formula  symmetry  case  functional  remark  transition level ε(-/2-) measured from the VBM [eV]  transition level ε(-/2-) measured down from the CBM [eV]
4H-SiC  P63mc  Ge on Si's site next to a vacancy of Si, on the hexagonal site of Si and the hexagonal site of Si, net spin 3 μB at charge -1 and 2 μB at charge -2, in a metastable form at charge -2  DD-r2SCAN  the spin is unsure; the pair isn't bound at some charges  2.66  0.84